First-principles data

We ran MACE-MPA-0+D3(BJ) (machine-learned potential) on O_N in w-aluminum nitride (on 1 of 24 sublattice sites) and found that its substitution energy is -1.9 eV. When chalcopyrite cadmium tin arsenide is calculated with PBE+D3, the energy of formation is -0.2 eV/atom. When it is measured, the formation enthalpy is -60.7 kJ/mol, or -0.157 eV/atom. When a (001) surface slab of ZrGeO4 (zirconium germanate) (with a thickness of about 10 Å) is calculated with AM05, the ionization energy is 7.3 eV. When the (0001) hcp copper surface (d_slab = 8.3 Å) is calculated with DFT (r2SCAN), the density of states within about 0.2 eV of the Fermi level is 0.343 states/eV per atom. When RuCo2Ni2 in R-3m is calculated with DFT (PBE), the lattice constant a is 2.558 Å and the lattice constant c is 30.87 Å. We ran DFT (LDA) on the (11-20) trigonal HgMg3S2Se2 surface in P3m1 (d_slab = 4.1 Å) (remark: doubtful: it includes the strain energy of another functional's geometry) and found that its surface energy is 0.4 J/m2. We ran DFT (PBE) on orthorhombic Zn2SeO in Cmmm and found that its transverse speed of sound in a polycrystal is 2.248 km/s, its elastic Debye temperature is 286.1 K and its hole mass (harmonic mean over directions) is 0.563 m_e. We ran MACE-MPA-0 (machine-learned potential) on SnGeO4 in P2 and found that its volume is 16 Å³/atom. When the (110) monoclinic CrFeB8 surface in P2/m (d_slab = 7.4 Å) is calculated with DFT (PBE) (remark: doubtful), the density of states within about 0.2 eV of the Fermi level is 0.304 states/eV per atom. We ran DFT (PBEsol) on the (100) facet of tetragonal HfTiO4 (hafnium titanate) in I-4m2 (d_slab = 7.8 Å) and found that its electron affinity is 4.0 eV. When the (110) cubic FeCoMn2 surface in F-43m (d_slab = 4.0 Å) is calculated with MEAM (force field), the surface energy is 1.8 J/m2. We ran DFT (LDA) on a sheet of YInSSe2 in R3m (3 layers) (remark: doubtful) and found that its electron affinity is 7.0 eV. When 2H-SiGe is calculated with DFT (LDA), the calculated band gap is 0.4 eV. Measurements on Si0.5Ge0.5 (alloy, amorphous) find an optical gap of 1.45 eV (film, hydrogenated a-Si,Ge:H, about 50 at.% Ge, glow discharge, Tauc plot). We ran PET-OMat-S (machine-learned potential) on Bi substituting for S in Au2S in Pn-3m (1 in 8) and found that its substitution energy is 2.1 eV. When a two-dimensional (2D) nanosheet of monoclinic Hf2ZrS3Se3 in Cm (number of layers: 3) is calculated with PBE+D3(BJ), the cleavage energy is 0.4 J/m2. When Co_Cr in hexagonal CrNbS4 in P-6m2 (on 1 of 4 sublattice sites) is calculated with rVV10, the lattice constant a is 3.287 Å, the lattice constant c is 11.94 Å and the mean distance from the doped site to its 6 nearest neighbours is 2.333 Å. When Cl_Se in hexagonal MoSeTe in P63mc (biaxial ε_∥ = +1% on (0001), doping level 1/8) is calculated with DFT (r2SCAN) (remark: doubtful: it includes the strain energy of another functional's geometry), the substitution energy is 0.7 eV. We ran hybrid DFT (HSE06) on trigonal BeCdHgSe3 in P3m1 and found that its calculated smallest direct gap is 1.162 eV. When Mg2GeZnO4 in P2/m is calculated with DFT (PBE) (remark: doubtful), the mean electron mass is 0.81 m_e. When cubic VCr in Pm-3m is calculated with DFT (r2SCAN), the density of states within about 0.4 eV of the Fermi level is 0.906 states/eV per atom. When the (11-20) trigonal Hg2ZnS2Se surface in P3m1 (d_slab = 4.2 Å) is calculated with hybrid DFT (HSE06), the calculated band gap is 2.4 eV. We ran DFT (r2SCAN) on PbSiCSn in Cm and found that its energy of formation is 0.5 eV/atom. We ran HSE06@PBE on a sheet of BaSnF4 in P4/nmm (2 layers) and found that its calculated smallest direct gap is 4.385 eV. We ran DFT (PBEsol) on neutral H_i in orthorhombic Hf2NbN3 in Immm (30-atom supercell) and found that its density of states within about 0.4 eV of the Fermi level is 0.293 states/eV per atom. We ran DFT (PBEsol) on tetragonal Fe3Co2Al in P4/mmm and found that its elastic constant C13 is 176.8 GPa, its elastic constant C33 is 212.7 GPa, its elastic constant C44 is 138.8 GPa, its largest spin moment on one atom is 2.652 μB, its Poisson's ratio (Hill average) is 0.327 and its longitudinal speed of sound in a polycrystal is 6.157 km/s. We ran DFT (PBE) on tetragonal CuO (copper(II) oxide) in P42/mmc and found that its lattice constant a is 2.949 Å and its lattice constant c is 5.151 Å. We ran PET-OMat-S (machine-learned potential) on monoclinic TaNb3AsP3 in Cm and found that its energy of formation is -0.9 eV/atom. When the (111) cubic CdH2 surface in Fm-3m (d_slab = 11.7 Å) is calculated with DFT (PBEsol) (remark: doubtful: it includes the strain energy of another functional's geometry), the surface energy is -0.3 J/m2. When zinc-blende gallium antimonide is calculated with DFT (PBE), the volume is 30 Å³/atom. When monoclinic Hf5CP3N in Cm is calculated with LAK (remark: doubtful: it includes the strain energy of another functional's geometry), the energy of formation is -1.2 eV/atom. We ran rev-vdW-DF2 on a two-dimensional (2D) nanosheet of hexagonal BP (boron phosphide) in P63/mmc (number of layers: 3) and found that its cleavage energy is 0.4 J/m2. We ran rev-vdW-DF2 on the (110) surface of W in Im-3m (11.2 Å film) and found that its surface energy is 3.7 J/m2. As measured, W (Im-3m) has a mean surface energy of 2.9 J/m² (crystal-vapor).